## rhombohedral cesium lithium holmium iodide CsLi2HoI6 [R-3, #148]
r2SCAN+rVV10 shifted to the HSE06 gap results
refractive index at 589 nm (across c): 1.91
refractive index at 589 nm (along c): 1.89

## monoclinic mercury gold telluride HgAu2Te2 [C2/m, #12]
r2SCAN+rVV10 shifted to the HSE06 gap results
refractive index at 589 nm (at 8° from a): 4.80
refractive index at 589 nm (along b): 4.35
refractive index at 589 nm (nearly perpendicular to the ab plane): 4.37

## triclinic rubidium zinc manganese chloride RbZn2MnCl8 [P-1, #2]
r2SCAN+U+rVV10 shifted to the HSE06 gap results
refractive index at 589 nm (at 49° from b): 1.68
refractive index at 589 nm (at 45° from c): 1.98
refractive index at 589 nm (at 21° from a): 2.13

## tetragonal rubidium magnesium zinc fluoride Rb2MgZnF6 [P4/mmm, #123]
r2SCAN shifted to the HSE06 gap results
refractive index at 589 nm (across c): 1.48
refractive index at 589 nm (along c): 1.49

## monoclinic K4Ti4OBr12 [C2/m, #12]
r2SCAN+U+rVV10 shifted to the HSE06 gap results
refractive index at 589 nm (at 11° from a): 2.62
refractive index at 589 nm (along b): 1.87
refractive index at 589 nm (at 56° from c): 1.99

## orthorhombic bismuth hafnium zirconium oxide BiHfZrO6 [Cmm2, #35]
r2SCAN shifted to the HSE06 gap results
refractive index at 589 nm (along a): 2.38
refractive index at 589 nm (along b): 2.22
refractive index at 589 nm (along c): 2.45

## orthorhombic ZnH2SBr2 [Cmc2_1, #36]
r2SCAN+rVV10 shifted to the HSE06 gap results
refractive index at 589 nm (along a): 1.94
refractive index at 589 nm (along b): 1.98
refractive index at 589 nm (along c): 1.87

## triclinic Cs2Pu3O8(TeO3)2 [P-1, #2]
r2SCAN shifted to the HSE06 gap results
refractive index at 589 nm (at 7° from c): 1.92
refractive index at 589 nm (at 31° from b): 1.96
refractive index at 589 nm (at 18° from a): 2.07

## AgSeO4 [Pnma]
r2SCAN shifted to the HSE06 gap results
refractive index at 589 nm (along a): 3.49
refractive index at 589 nm (along b): 3.85
refractive index at 589 nm (along c): 2.94

## monoclinic thallium protactinium bromide TlPaBr6 [C2/m, #12]
r2SCAN+rVV10 shifted to the HSE06 gap results
refractive index at 589 nm (along b): 2.02
refractive index at 589 nm (nearly perpendicular to the ab plane): 2.05
refractive index at 589 nm (at 6° from a): 2.11

## triclinic C12H17Cl2NO4 [P-1, #2]
r2SCAN+rVV10 shifted to the HSE06 gap results
refractive index at 589 nm (at 28° from a): 1.57
refractive index at 589 nm (at 55° from c): 1.81
refractive index at 589 nm (at 24° from b): 2.17

## orthorhombic cesium potassium plutonium oxide Cs4KPu3O12 [Immm, #71]
r2SCAN shifted to the HSE06 gap results
refractive index at 589 nm (along a): 2.31
refractive index at 589 nm (along b): 2.65
refractive index at 589 nm (along c): 2.18